amorphous oxide with a metal composition of In:Ga:Zn = 1:1:4, O atom (bonded to 1 In, 1 Ga and 1 Zn; 3.23 Å from the defect) at an O vacancy holding one H (charge +1; as H on metal; the missing O was bonded to 2 Ga and 1 Zn; nearest metals Zn at 1.9 Å, Ga at 1.9 Å, Ga at 1.9 Å, Ga at 3.2 Å and Ga at 3.4 Å)
functional: HSE06 on r²SCAN geometries
remark: such values missed their lab check; a learned potential made the glass
¹⁷O quadrupole coupling constant (C_Q): 5.57 MHz

non-crystalline In-Zn oxide of metal composition In:Zn = 1:1, O atom (bonded to 1 In and 3 Zn; 3.35 Å from the defect) at interstitial H (charge +1; as a hydroxyl; nearest metals Zn at 2.3 Å, Zn at 2.5 Å, In at 2.7 Å, Zn at 2.7 Å and In at 2.9 Å)
functional: HSE06 on r²SCAN geometries
remark: such values missed their lab check; a learned potential made the glass; includes a lasting rearrangement of the glass
¹⁷O quadrupole coupling constant (C_Q): -1.78 MHz

amorphous InGaZnO4 (cooled at 3 K/ps), O atom (bonded to 1 In, 1 Ga and 2 Zn; 2.57 Å from the defect) at interstitial H (charge +1; as a hydroxyl; nearest metals In at 2.3 Å, Zn at 2.4 Å, Zn at 2.4 Å, Ga at 2.7 Å and In at 2.8 Å)
functional: DFT-r2SCAN
remark: such values missed their lab check; a learned potential made the glass; includes a lasting rearrangement of the glass
¹⁷O quadrupole coupling constant (C_Q): -3.22 MHz
asymmetry ηQ of the quadrupole coupling tensor: 0.49

non-crystalline Ga-Zn oxide of metal composition Ga:Zn = 2:1, O atom (bonded to 2 Ga and 1 Zn; 3.49 Å from the defect) at interstitial H (charge -1; as a hydroxyl; nearest metals Ga at 2.5 Å, Ga at 2.5 Å, Zn at 2.9 Å, Ga at 3.0 Å and Ga at 3.2 Å)
functional: DFT-r2SCAN
remark: such values missed their lab check; a learned potential made the glass; metals trap two of the electrons, and in HSE06 such forms are almost never as stable as charge +1; includes a lasting rearrangement of the glass
¹⁷O quadrupole coupling constant (C_Q): 4.71 MHz
asymmetry ηQ of the quadrupole coupling tensor: 0.49

amorphous oxide with a metal composition of In:Ga:Zn = 4:1:1, O atom (bonded to 2 In and 2 Zn; 2.55 Å from the defect) at an O vacancy (charge +2; the missing O was bonded to 2 In, 1 Ga and 1 Zn; nearest metals Ga at 2.3 Å, In at 2.3 Å, In at 2.5 Å, Zn at 2.7 Å and In at 3.6 Å)
functional: LAK on r²SCAN geometries
remark: such values missed their lab check; a learned potential made the glass; includes a lasting rearrangement of the glass
¹⁷O quadrupole coupling constant (C_Q): 2.03 MHz

amorphous oxide with a metal composition of In:Ga:Zn = 2:1:2, O atom (bonded to 1 In, 1 Ga and 1 Zn; to 2 In, 1 Ga and 1 Zn without the defect; 3.06 Å from the defect) at an O vacancy (charge +2; the missing O was bonded to 2 In, 1 Ga and 1 Zn; nearest metals Zn at 2.0 Å, Ga at 2.4 Å, In at 2.4 Å, In at 2.4 Å and Zn at 3.2 Å)
functional: DFT-r2SCAN
remark: such values missed their lab check; a learned potential made the glass; includes a lasting rearrangement of the glass
¹⁷O quadrupole coupling constant (C_Q): 2.73 MHz
asymmetry ηQ of the quadrupole coupling tensor: 0.78

amorphous In-Ga-Zn oxide (In:Ga:Zn = 4:2:3), O atom (bonded to 4 In; 3.37 Å from the defect) at an O vacancy holding one H (charge +1; as H on metal; the missing O was bonded to 3 In and 1 Zn; nearest metals In at 2.1 Å, In at 2.3 Å, Zn at 2.4 Å, In at 2.7 Å and Zn at 3.1 Å)
functional: LAK on r²SCAN geometries
remark: such values missed their lab check; a learned potential made the glass
¹⁷O quadrupole coupling constant (C_Q): 2.44 MHz

amorphous In-Ga-Zn oxide (In:Ga:Zn = 3:2:1), O atom (bonded to 1 In, 2 Ga and 1 Zn; 2.74 Å from the defect) at an O vacancy holding two H (charge 0; as two H on metals; the missing O was bonded to 2 In, 1 Ga and 1 Zn; nearest metals Zn at 1.9 Å, Ga at 2.1 Å, In at 2.5 Å, In at 3.1 Å and In at 3.6 Å)
functional: DFT-r2SCAN
remark: such values missed their lab check; a learned potential made the glass
¹⁷O quadrupole coupling constant (C_Q): 1.54 MHz
asymmetry ηQ of the quadrupole coupling tensor: 0.30

amorphous In-Ga-Zn oxide (In:Ga:Zn = 3:1:2), O atom (bonded to 2 In and 2 Zn at 2.00 to 2.26 Å), defect-free, quenched sample 4
functional: r²SCAN with semicore states
remark: such values missed their lab check; a learned potential made the glass
¹⁷O quadrupole coupling constant (C_Q): 2.48 MHz

amorphous In-Ga-Zn oxide (In:Ga:Zn = 5:1:3), O atom (bonded to 3 In; 1.91 Å from the defect) at interstitial H (charge +1; as a hydroxyl; nearest metals In at 2.3 Å, In at 2.5 Å, In at 2.6 Å, Ga at 2.6 Å and In at 3.2 Å)
functional: DFT-r2SCAN
remark: such values missed their lab check; a learned potential made the glass
¹⁷O quadrupole coupling constant (C_Q): 4.76 MHz
asymmetry ηQ of the quadrupole coupling tensor: 0.87

non-crystalline In-Ga oxide of metal composition In:Ga = 3:1, O atom (bonded to 2 In and 1 Ga; 3.05 Å from the defect) at an O vacancy holding two H (charge +2; as one H on metal and a hydroxyl; the missing O was bonded to 1 In and 2 Ga; nearest metals Ga at 1.7 Å, Ga at 2.2 Å, In at 2.4 Å, In at 3.2 Å and Ga at 3.4 Å)
functional: HSE06 on r²SCAN geometries
remark: such values missed their lab check; a learned potential made the glass; includes a lasting rearrangement of the glass
¹⁷O quadrupole coupling constant (C_Q): 4.81 MHz

amorphous In₂O₃, O atom (bonded to 4 In at 2.13 to 2.35 Å) (the lower in coupling of 2 such), sample 1, generated by quenching, no defect introduced
functional: LAK on r²SCAN geometries
remark: such values missed their lab check; a learned potential made the glass
¹⁷O quadrupole coupling constant (C_Q): -2.04 MHz

non-crystalline In-Ga oxide of metal composition In:Ga = 1:2, O atom (bonded to 3 In and 1 Ga; 3.31 Å from the defect) at an O vacancy (charge +2; the missing O was bonded to 2 In and 1 Ga; nearest metals Ga at 2.1 Å, In at 2.4 Å, In at 2.7 Å, Ga at 3.0 Å and Ga at 3.4 Å)
functional: DFT-r2SCAN
remark: such values missed their lab check; a learned potential made the glass
¹⁷O quadrupole coupling constant (C_Q): 2.99 MHz
asymmetry ηQ of the quadrupole coupling tensor: 0.72

non-crystalline Ga-Zn oxide of metal composition Ga:Zn = 5:1, O atom (bonded to 2 Ga and 1 Zn at 1.82 to 2.05 Å) (the higher in coupling of 2 such), sample 2, generated by quenching, no defect introduced
functional: HSE06 on r²SCAN geometries
remark: such values missed their lab check; a learned potential made the glass
¹⁷O quadrupole coupling constant (C_Q): 6.25 MHz

amorphous In-Ga-Zn oxide (In:Ga:Zn = 1:3:2), O atom (bonded to 2 Ga and 1 Zn; 2.78 Å from the defect) at an O vacancy holding one H (charge +1; as H on metal; the missing O was bonded to 2 Ga and 1 Zn; nearest metals Ga at 2.0 Å, Ga at 2.0 Å, Zn at 2.9 Å, Ga at 3.2 Å and Ga at 3.3 Å)
functional: DFT-r2SCAN
remark: such values missed their lab check; a learned potential made the glass
¹⁷O quadrupole coupling constant (C_Q): 5.06 MHz
asymmetry ηQ of the quadrupole coupling tensor: 0.41

non-crystalline In-Zn oxide of metal composition In:Zn = 5:1, O atom (neighbours Zn at 1.99 Å (which has 4 O), In at 2.04 Å (4 O), In at 2.19 Å (6 O), In at 2.35 Å (6 O); 3.23 Å from the defect) at an O vacancy holding one H (charge +1; as H on metal; the missing O was bonded to 3 In and 1 Zn; nearest metals In at 2.0 Å, Zn at 2.5 Å, In at 2.6 Å, In at 2.8 Å and In at 3.0 Å)
functional: HSE06 on r²SCAN geometries
remark: such values missed their lab check; a learned potential made the glass
¹⁷O quadrupole coupling constant (C_Q): -3.28 MHz
asymmetry ηQ of the quadrupole coupling tensor: 0.79

amorphous oxide with a metal composition of In:Ga:Zn = 1:3:6, O atom (bonded to 2 Ga and 2 Zn at 1.88 to 2.05 Å), sample 4, generated by quenching, no defect introduced
functional: r²SCAN with semicore states
remark: such values missed their lab check; a learned potential made the glass
¹⁷O quadrupole coupling constant (C_Q): 2.54 MHz

amorphous oxide with a metal composition of In:Ga:Zn = 3:1:1, O atom (bonded to 3 In and 1 Ga; 3.37 Å from the defect) at interstitial H (charge -1; as H on metal; nearest metals In at 2.0 Å, In at 2.0 Å, In at 2.8 Å, In at 2.9 Å and In at 3.0 Å)
functional: HSE06 on r²SCAN geometries
remark: such values missed their lab check; a learned potential made the glass; usually not the lowest form at this charge; includes a lasting rearrangement of the glass
¹⁷O quadrupole coupling constant (C_Q): 2.38 MHz

amorphous Ga₂O₃, O atom (bonded to 3 Ga; 3.21 Å from the defect) at interstitial H (charge +1; as a hydroxyl; nearest metals Ga at 2.3 Å, Ga at 2.4 Å, Ga at 2.5 Å, Ga at 2.7 Å and Ga at 3.1 Å)
functional: LAK on r²SCAN geometries
remark: such values missed their lab check; a learned potential made the glass
¹⁷O quadrupole coupling constant (C_Q): 5.42 MHz

amorphous In-Zn oxide (In:Zn = 1:2), O atom (bonded to 2 In and 1 Zn at 1.95 to 2.13 Å), defect-free, quenched sample 1
functional: HSE06 on r²SCAN geometries
remark: such values missed their lab check; a learned potential made the glass
¹⁷O quadrupole coupling constant (C_Q): 4.11 MHz

amorphous oxide with a metal composition of In:Ga:Zn = 10:1:1, O atom (bonded to 4 In; 3.03 Å from the defect) at interstitial H (charge -1; as a hydroxyl; nearest metals Zn at 2.3 Å, Ga at 2.4 Å, In at 2.6 Å, In at 2.6 Å and In at 2.9 Å)
functional: HSE06 on r²SCAN geometries
remark: such values missed their lab check; a learned potential made the glass; it may ionize in a larger cell; metals trap two of the electrons, and in HSE06 such forms are almost never as stable as charge +1; includes a lasting rearrangement of the glass
¹⁷O quadrupole coupling constant (C_Q): 2.21 MHz

non-crystalline Ga-Zn oxide of metal composition Ga:Zn = 1:5, O atom (bonded to 4 Zn at 1.88 to 2.34 Å), sample 2, generated by quenching, no defect introduced
functional: LAK on r²SCAN geometries
remark: such values missed their lab check; a learned potential made the glass; the sign means little, as η is near 1
¹⁷O quadrupole coupling constant (C_Q): -2.90 MHz

amorphous In-Ga-Zn oxide (In:Ga:Zn = 1:1:2), O atom (bonded to 1 In and 3 Zn at 2.00 to 2.12 Å), defect-free, quenched sample 2
functional: LAK on r²SCAN geometries
remark: such values missed their lab check; a learned potential made the glass
¹⁷O quadrupole coupling constant (C_Q): 4.16 MHz

amorphous oxide with a metal composition of In:Ga:Zn = 2:1:3, O atom (bonded to 1 In and 3 Zn at 1.97 to 2.14 Å), sample 2, generated by quenching, no defect introduced
functional: HSE06 on r²SCAN geometries
remark: such values missed their lab check; a learned potential made the glass; the sign means little, as η is near 1
¹⁷O quadrupole coupling constant (C_Q): 2.82 MHz

non-crystalline In-Ga oxide of metal composition In:Ga = 1:1, O atom (bonded to 2 In and 1 Ga; 3.07 Å from the defect) at interstitial H (charge +1; as a hydroxyl; nearest metals Ga at 2.4 Å, In at 2.7 Å, Ga at 3.0 Å, Ga at 3.0 Å and In at 3.1 Å)
functional: LAK on r²SCAN geometries
remark: such values missed their lab check; a learned potential made the glass; the sign means little, as η is near 1
¹⁷O quadrupole coupling constant (C_Q): 2.07 MHz

non-crystalline Ga-Zn oxide of metal composition Ga:Zn = 1:1, O atom (bonded to 1 Ga and 3 Zn; 3.93 Å from the defect) at interstitial H (charge -1; as a hydroxyl; nearest metals Ga at 2.4 Å, Ga at 2.5 Å, Zn at 2.5 Å, Ga at 2.7 Å and Ga at 2.9 Å)
functional: LAK on r²SCAN geometries
remark: such values missed their lab check; a learned potential made the glass; metals trap two of the electrons, and in HSE06 such forms are almost never as stable as charge +1; includes a lasting rearrangement of the glass; the sign means little, as η is near 1
¹⁷O quadrupole coupling constant (C_Q): -3.22 MHz

non-crystalline In-Zn oxide of metal composition In:Zn = 1:3, O atom (bonded to 2 In and 2 Zn; 3.64 Å from the defect) at an O vacancy (charge 0; the missing O was bonded to 1 In and 3 Zn; nearest metals Zn at 1.7 Å, In at 1.9 Å, Zn at 1.9 Å, Zn at 2.2 Å and Zn at 3.0 Å)
functional: DFT-r2SCAN
remark: such values missed their lab check; a learned potential made the glass; it may ionize in a larger cell
¹⁷O quadrupole coupling constant (C_Q): 3.56 MHz
asymmetry ηQ of the quadrupole coupling tensor: 0.33

non-crystalline In-Ga oxide of metal composition In:Ga = 1:5, O atom (bonded to 1 In and 2 Ga; 3.32 Å from the defect) at an O vacancy (charge 0; the missing O was bonded to 3 Ga; nearest metals Ga at 1.5 Å, Ga at 1.8 Å, Ga at 2.1 Å, Ga at 3.2 Å and Ga at 3.5 Å)
functional: LAK on r²SCAN geometries
remark: such values missed their lab check; a learned potential made the glass
¹⁷O quadrupole coupling constant (C_Q): 4.43 MHz

amorphous In-Ga-Zn oxide (In:Ga:Zn = 2:1:1), O atom (bonded to 3 In and 1 Ga at 1.86 to 2.37 Å), defect-free, quenched sample 4
functional: LAK on r²SCAN geometries
remark: such values missed their lab check; a learned potential made the glass; the sign means little, as η is near 1
¹⁷O quadrupole coupling constant (C_Q): 1.49 MHz

amorphous oxide with a metal composition of In:Ga:Zn = 1:2:1, O atom (bonded to 1 In, 2 Ga and 1 Zn; to 1 In and 3 Zn without the defect; 2.81 Å from the defect) at interstitial H (charge -1; as a hydroxyl; nearest metals Ga at 2.5 Å, Ga at 2.6 Å, Ga at 2.6 Å, In at 2.7 Å and Ga at 3.4 Å)
functional: HSE06 on r²SCAN geometries
remark: such values missed their lab check; a learned potential made the glass; metals trap two of the electrons, and in HSE06 such forms are almost never as stable as charge +1; includes a lasting rearrangement of the glass
¹⁷O quadrupole coupling constant (C_Q): -2.60 MHz

amorphous oxide with a metal composition of In:Ga:Zn = 5:1:6, O atom (bonded to 2 In and 1 Zn; 2.49 Å from the defect) at an O vacancy holding one H (charge +1; as H on metal; the missing O was bonded to 3 In; nearest metals In at 2.1 Å, In at 2.3 Å, In at 2.6 Å, In at 2.9 Å and In at 3.3 Å)
functional: HSE06 on r²SCAN geometries
remark: such values missed their lab check; a learned potential made the glass
¹⁷O quadrupole coupling constant (C_Q): -5.24 MHz